DFT results

[HSE] trigonal In3RhSn2Sr3 (P31m), neutral Sn vacancy, 27-atom simulation cell (remark: doubtful: the average over energy may be far from the value at the Fermi level itself, and can even change the other way): density of states within about 0.4 eV of the Fermi energy = 0.458 states/eV per atom
[r²SCAN] tetragonal Cd5Se3Te2 (I-4m2), neutral Cd vacancy (site 2 of 3), 30-atom host supercell, chemical potentials taken from the elemental phases (remark: doubtful: it includes the strain energy of another functional's geometry): formation enthalpy = 3.5 eV